{"formula": "α-cristobalite SiO2(101) with 4.9 single silanols per nm²", "case": "band of the Mo-O stretch of O bonded to Mo and Si (mixed with the Si-O stretch of O bonded to Mo and Si; one mode per cell) at the reacting site after the step O-MoCl4* + H2O → O-MoCl3(OH)* + HCl (earlier: MoCl5 binds at O-H and loses Cl as HCl), 1.6 nm² cell", "xc": "rev-vdW-DF2", "remark": "such values missed their lab check in r2SCAN+rVV10; the product may have lower forms", "harmonic wavenumber [cm-1]": 946}
{"formula": "diamond cubic Si", "sg": "Fd-3m", "case": "In on Si's site next to interstitial C, charge -1, Cs symmetry, local vibrational mode: the 2nd highest of 3", "xc": "PBEsol at r2SCAN's lattice", "harmonic wavenumber (64-site cell, one k-point) [cm-1]": 800}